DFT results

Task: estimate the r2SCAN + defect scattering theory result for a defect pair of a F interstitial defect and a vacancy on the Cu sublattice in CuAl (C2/m) (Cu vacancy at Wyckoff 2a, monoclinic cell with β = 125°) (remark: not checked against measurements).
Answer: direction-averaged residual resistivity per atomic percent in the dilute limit 9.72 μΩ cm per at.%, dρ_0,a/dc (c → 0) 11.2 μΩ cm per at.%, dilute-limit defect resistivity per at.% for current along b 7.91 μΩ cm per at.% and specific residual resistivity along the c axis (dilute limit) 9.35 μΩ cm per at.%

Task: estimate the r2SCAN+rVV10 result for a neutral S atom on Si's site in H-covered Si(111) (1.15 nm² cell) (remark: the dopant has lost some of that site's bonds).
Answer: average S–host bond length in the topmost atomic layer 2.30 Å and mean S–host nearest-neighbor distance in the fourth atomic layer 2.33 Å

Task: estimate the ωB97M-V//ωB97X-D3(BJ) result for the gas-phase protolysis SiH2ClF + HF → SiH2F2 + HCl (remark: this method missed its lab check on activation energies).
Answer: enthalpy of activation at 298 K (singlet pathway, from separated reactants) 87.3 kJ mol⁻¹

Q: What does DFT-r2SCAN give for an O atom (neighbours Ga at 1.88 Å (which has 4 O), Ga at 1.91 Å (4 O), In at 2.19 Å (4 O); 2.44 Å from the defect) at an O vacancy holding one H (charge 0; as H on metal; the missing O was bonded to 3 In; nearest metals In at 2.1 Å, In at 2.2 Å, In at 2.3 Å, Ga at 3.0 Å and Zn at 3.4 Å) in a-In–Ga–Zn–O with cation ratio In:Ga:Zn = 4:2:3 (remark: a learned potential made the glass; it may ionize in a larger cell; this form is never the stable one in HSE06)?
A: The s-projected atomic spin population (PAW sphere) is 0.011 electrons and the p-projected spin density integrated over the atomic PAW sphere is 0.047 electrons.

Task: estimate the r2SCAN on HSE06 geometries result for a defect pair of an Y dopant on a Hf site and a Cu interstitial defect in m-HfO2 (charge +1, spin 1/2, about C1 symmetry, nucleus: Cu with 4 O at 1.90 to 1.92 Å and 2 Hf at 2.55 Å, part of the defect and with the most spin) (remark: transition-metal guests' couplings missed their lab check; the orbital term is left out, and may be large).
Answer: axial hyperfine parameter b of copper-63 (A∥ = a_iso + 2b) -224 MHz

Task: estimate the TASK on r2SCAN+rVV10 geometries result for a metal-ferroelectric-metal stack of (001)-oriented P4mm BaTiO3 and Pt(001) electrodes at zero bias (17 cation planes thick, ending in BaO, fcc Pt strained to fit the film, abrupt single-domain model, with La in place of all the outermost cations at its top interface, polarized away from the top interface, reached by spontaneous reversal from the opposite polarity) (remark: not checked against measurements).
Answer: shift of the top interface's electron barrier from the stoichiometric interface's (with the stoichiometric capacitor polarized the opposite way) -0.01 eV

Task: estimate the DFT-r2SCAN result for a vacancy of P next to interstitial H in zinc-blende GaP (F-43m) (charge +2, C3v symmetry, local vibrational mode: the 2nd highest of 2, a bend or wag of H across its bond to Ga, 2-fold degenerate).
Answer: fractional contribution of the defect's hydrogen atom to the kinetic energy of the mode 0.93

Q: What does DFT-r2SCAN give for an H atom (of a hydroxyl; nearest O at 0.991 and 1.78 Å; its O has Ga at 2.00 Å (which has 5 O), In at 2.22 Å (6 O), In at 2.32 Å (5 O)) at interstitial H (charge +1; as a hydroxyl; nearest metals Ga at 2.5 Å, Ga at 2.6 Å, In at 2.8 Å, Ga at 2.8 Å and In at 2.9 Å) in amorphous In-Ga oxide (In:Ga = 1:5) (remark: such values missed their lab check, which had only other elements; a learned potential made the glass)?
A: The ²H QCC (C_Q) is 0.218 MHz and the quadrupole asymmetry parameter η is 0.05.

Q: What does PBEsol ΔSCF on r2SCAN+rVV10 geometries give for an Al atom (bonded to 3 Cl, and to O of the surface) of intact adsorbed AlCl3 on bare α-quartz SiO2(0001) surface closed by Si–O–Si bridges (adsorbed at an areal density of 0.70/nm²) (remark: its lab check passed, but had no case like this; its calibration, in a metal, may not carry over)?
A: The Al 2p3/2 binding energy (referenced to the vacuum level of the adsorbate-free surface, calibrated to one measured line) is 80.55 eV.

Q: What does DFT-r2SCAN give for cubic SrTiO3 (Pm-3m) with Sb on 3.7% of the Ti sites (6.2×10²⁰ cm⁻³) (periodic array of neutral dopants, at the undoped r2SCAN lattice, no spin-orbit coupling) (remark: not checked against measurements)?
A: The theoretical intrinsic band gap of the host material is 2.279 eV.

Q: What does HSE06//r2SCAN+rVV10 give for the reaction HF(g) → HF(surface, split or whole) on fluorinated MgO(111) (13.1 nm⁻² bridging F) after adsorption of 6.6 nm⁻² HF (simulation cell with a 0.92 nm² cross-section parallel to the surface) (remark: not checked against measurements; a rebuilt layer, which a real surface needn't reach)?
A: The integral reaction energy at this coverage, averaged from zero coverage is -1.11 eV and the incremental reaction energy, averaged from 4.4 per nm² up to this coverage is -1.43 eV.

Q: What does rev-vdW-DF2 give for an ordered monolayer of the thiol C11H22S (R-SH → RS* + ½ H2, R = undec-10-enyl) on bare (100) surface of TiN (3.74 molecules/nm², 1 per cell) (remark: this kind of calculation missed its lab check)?
A: The SAM thickness (uncoated surface's top atom to molecules' top atom, H atoms excluded) is 10.9 Å.

Task: estimate the DFT-r2SCAN result for an O atom (bonded to 2 Ga and 1 Zn; 2.90 Å from the defect) at interstitial H (charge -1; as H on metal; nearest metals Zn at 1.7 Å, Zn at 1.7 Å, Ga at 2.5 Å, Ga at 3.1 Å and Ga at 3.3 Å) in a-GaZnO (Ga:Zn = 2:1) (remark: such values missed their lab check; a learned potential made the glass; usually not the lowest form at this charge; includes a lasting rearrangement of the glass).
Answer: ¹⁷O NMR quadrupolar coupling parameter C_Q 5.61 MHz and quadrupole asymmetry parameter η 0.28

Q: What does HSE06 on r2SCAN geometries give for an O atom (bonded to 2 In and 1 Zn; 2.94 Å from the defect) at an O vacancy (charge +2; the missing O was bonded to 2 In and 1 Zn; nearest metals In at 2.2 Å, In at 2.3 Å, Zn at 2.5 Å, Zn at 2.9 Å and Ga at 3.5 Å) in a-In–Ga–Zn–O with cation ratio In:Ga:Zn = 2:1:2 (remark: such values missed their lab check; a learned potential made the glass)?
A: The ¹⁷O NMR quadrupolar coupling parameter C_Q is 5.90 MHz.

Q: What does DFT-r2SCAN give for a Ga atom (bonded to 5 O; to 6 O without the defect; 2.43 Å from the defect) at an O vacancy with two H 2.7 and 4.2 Å away (charge +2; as one H on metal and a hydroxyl; the missing O was bonded to 3 Ga; the metals nearest to the vacant site are Ga at 2.0 Å, Ga at 2.1 Å, Ga at 2.4 Å, Ga at 2.8 Å and Ga at 3.4 Å) in a-GaZnO (Ga:Zn = 5:1) (remark: such values missed their lab check; a learned potential made the glass)?
A: The C_Q(⁷¹Ga) is 9.7 MHz and the quadrupole asymmetry parameter η is 0.82.

Q: What does DFT-r2SCAN give for a Ga atom (bonded to 4 O; 3.29 Å from the defect) at an O vacancy holding two H (charge +2; as one H on metal and a hydroxyl; the missing O was bonded to 1 Ga and 3 Zn; nearest metals Ga at 1.6 Å, Zn at 2.1 Å, Zn at 2.1 Å, Zn at 2.6 Å and In at 3.4 Å) in a-In–Ga–Zn–O with cation ratio In:Ga:Zn = 1:3:6 (remark: not checked against measurements; a learned potential made the glass; without the cell's charged background, about 0.2 eV higher per unit of positive charge; with the core hole its sign may differ)?
A: The initial-state Ga 1s core-level binding energy shift relative to the Ga average in the defect-free film is -0.24 eV and the Ga 1s BE shift (initial state only, same atom, defective minus pristine) is -0.16 eV.

Q: What does DFT-r2SCAN give for a freestanding [100]-oriented nanowire, 0.45 nm in diameter, of Pt2Si (I4/mmm) (Pt2Si2 per period, 4 atoms in total)?
A: The N(EF) (with broadening, EF within the gap) is 0.403 states/(eV atom).

Task: estimate the rev-vdW-DF2 result for Ir(hfac)(CO)2 adsorbed on Ir(111) precovered with 15.5 Zn per nm² (1.61 nm² cell, hfac: hexafluoroacetylacetonate) (remark: this method missed its lab check on clean surfaces; it binds differently on the clean surface).
Answer: adsorption energy relative to that on the clean surface (positive = destabilized) 1.75 eV

Task: estimate the B3LYP-D4/C-PCM with no outer waters result for aqueous [Ce(C2O4)2(H2O)5] (capped square antiprismatic, singlet, ligand bound by 4 carboxyl O; ligand, in any protonation state: oxalate).
Answer: O–H distance for the bond involving the most positive hydrogen atom 0.971 Å, ZPVE 452.6 kJ mol⁻¹ and number of atoms directly bonded to the cerium atom 9

Task: estimate the DFT-r2SCAN result for Ag migration by the interstitial mechanism in ZrB2 (P6/mmm) (remark: not checked against measurements).
Answer: energy of the true interstitial relative to the lowest-energy configuration, in which it occupies a host site 3.77 eV

Task: estimate the harmonic transition-state theory on r2SCAN+rVV10//rev-vdW-DF2 result for H2* → 2 H* on Al-terminated RuAl(100) with 14.9 Al atoms per nm² preadsorbed (1.07 nm² of surface per periodic cell) (remark: the same calculation in rev-vdW-DF2 missed its lab check on clean surfaces' barriers; the layer is metastable).
Answer: base-10 logarithm of the forward reaction rate constant in s⁻¹ at 200 °C 6.0, base-10 logarithm of the forward reaction rate constant in s⁻¹ at 300 °C 6.7, base-10 logarithm of the forward reaction rate constant in s⁻¹ at 400 °C 7.1, log10 of the reverse rate coefficient in s⁻¹ per surface site at 300 °C, for unit coverages of the reacting species 4.8 and log10 of the reaction probability per gas-surface collision at 300 °C -4.7

Task: estimate the LAK on r2SCAN geometries result for a Zn atom (bonded to 4 O at 1.94 to 2.02 Å) (the lower in coupling of 2 such) in a-GaZnO (Ga:Zn = 1:1) (quenched sample no. 5, free of defects) (remark: such values missed their lab check; a learned potential made the glass).
Answer: nuclear quadrupole coupling constant C_Q of ⁶⁷Zn 16.5 MHz

Q: What does DFT-r2SCAN give for an O atom (bonded to 3 In; 3.11 Å from the defect) at an O vacancy (charge 0; the missing O was bonded to 1 In and 2 Ga; nearest metals Ga at 1.5 Å, In at 1.9 Å, Ga at 2.4 Å, In at 3.2 Å and Ga at 3.6 Å) in a-InGaO (In:Ga = 1:2) (remark: such values missed their lab check; a learned potential made the glass)?
A: The ¹⁷O NMR quadrupolar coupling parameter C_Q is 4.09 MHz and the quadrupole asymmetry parameter η is 0.28.

Q: What does r2SCAN+rVV10 give for the band of the W-F stretch of F bonded to Mo and W (2 modes per cell) at the reacting site before the step WF5* → WF4* + F* (earlier: WF6 dissociates at its bond to F) on bare Mo(110) (1.1 nm² cell) (remark: such values missed their lab check in r2SCAN+rVV10)?
A: The mean harmonic wavenumber weighted by IR intensity is 508 cm-1.